r2SCAN run on CrMnSi4 (F222) finished: heat of formation = -0.13 eV atom⁻¹
r2SCANh run on elemental silicon (Si) (P42/ncm) finished: heat of formation = 0.06 eV atom⁻¹
r2SCAN+rVV10 run on ZnGa2 (P-3m1) finished: heat of formation = 0.09 eV atom⁻¹
revTPSS run on ScZr4Pd5Pt10 (P4/m) finished: heat of formation = -1.01 eV atom⁻¹
PBEsol run on InZr3Se4 (Pm-3m) finished: heat of formation = -0.85 eV atom⁻¹
r2SCAN run on Bi3Nb3TeO14 (R3) finished: heat of formation = -2.01 eV atom⁻¹
r2SCAN+U run on Cu3Ta2O8 (P-1) finished: heat of formation = -2.08 eV atom⁻¹
r2SCANh run on Mn2ZnAl6Sb6Te3 (R3) finished: heat of formation = -0.41 eV atom⁻¹
r2SCAN run on HfNb6Mo5 (P3m1) finished: heat of formation = -0.08 eV atom⁻¹
r2SCAN run on Ag2BeGeTe4 (I-4) finished: heat of formation = -0.19 eV atom⁻¹
r2SCAN run on skutterudite Co2Ge3Te3 (R-3) finished: heat of formation = -0.15 eV atom⁻¹
r2SCAN run on ScSbS3 (Pnma) finished: heat of formation = -1.25 eV atom⁻¹